First-principles data

[DFT-r2SCAN] NdNi4Si (space group Cmmm): colour CIELAB (L*) = 82, colour CIELAB (a*) = 1, colour CIELAB (b*) = 6, colour CIELAB (C*) = 6
[DFT-r2SCAN] YAu3Al3 (space group P2_1/m): colour CIELAB (L*) = 77, colour CIELAB (a*) = 0.00, colour CIELAB (b*) = -2, colour CIELAB (C*) = 2
[DFT-r2SCAN] Sc6RhGa5 (space group Cmmm): colour CIELAB (L*) = 78, colour CIELAB (a*) = 0.00, colour CIELAB (b*) = 4, colour CIELAB (C*) = 4
[DFT-r2SCAN] Zr6RhN (space group P-1): colour CIELAB (L*) = 79, colour CIELAB (a*) = 0.00, colour CIELAB (b*) = 2, colour CIELAB (C*) = 2
[DFT-r2SCAN] Hf8C3N3S2 (space group P-3m1): colour CIELAB (L*) = 81, colour CIELAB (a*) = -3, colour CIELAB (b*) = 12, colour CIELAB (C*) = 12
[DFT-r2SCAN] Sc3MgGa12 (space group P4/mmm): colour CIELAB (L*) = 89, colour CIELAB (a*) = -1, colour CIELAB (b*) = 0.00, colour CIELAB (C*) = 1
[DFT-r2SCAN] Ag3IF3 (space group C2/m): colour CIELAB (L*) = 53, colour CIELAB (a*) = 17, colour CIELAB (b*) = 40, colour CIELAB (C*) = 43
[DFT-r2SCAN] ScTaPt6 (space group P4/mmm): colour CIELAB (L*) = 81, colour CIELAB (a*) = 0.00, colour CIELAB (b*) = -2, colour CIELAB (C*) = 2
[r²SCAN+rVV10] La4AsPSe2 (space group P2/m): colour CIELAB (L*) = 55, colour CIELAB (a*) = -10, colour CIELAB (b*) = -8, colour CIELAB (C*) = 13
[r²SCAN+rVV10] LaYTe6 (space group Amm2): colour CIELAB (L*) = 74, colour CIELAB (a*) = 15, colour CIELAB (b*) = 18, colour CIELAB (C*) = 24
[DFT-r2SCAN] La2NiAuC (space group P4/mmm): colour CIELAB (L*) = 79, colour CIELAB (a*) = -5, colour CIELAB (b*) = 7, colour CIELAB (C*) = 8
[DFT-r2SCAN] YRh2Ir3 (space group P6/mmm): colour CIELAB (L*) = 85, colour CIELAB (a*) = -2, colour CIELAB (b*) = 5, colour CIELAB (C*) = 5
[r²SCAN+rVV10] Y4SbAsSe2 (space group P2/m): colour CIELAB (L*) = 56, colour CIELAB (a*) = -2, colour CIELAB (b*) = -10, colour CIELAB (C*) = 10
[DFT-r2SCAN] Ta3NbGe2C2 (space group P3m1): colour CIELAB (L*) = 77, colour CIELAB (a*) = 1, colour CIELAB (b*) = 1, colour CIELAB (C*) = 1
[DFT-r2SCAN] Ni2RhGe (space group P4/mmm): colour CIELAB (L*) = 84, colour CIELAB (a*) = 0.00, colour CIELAB (b*) = -1, colour CIELAB (C*) = 1
[DFT-r2SCAN] Sr2Cu2Sn3 (space group Cmcm): colour CIELAB (L*) = 78, colour CIELAB (a*) = -3, colour CIELAB (b*) = 2, colour CIELAB (C*) = 4